Formula, Symmetry, System, Method, Electron affinity [eV]
Hf4PtS8Te2, -, sheet, r2SCAN+rVV10, 4.98
CdKSb (100), "P4/nmm, No. 129", 4.8 Å film, r²SCAN, 2.07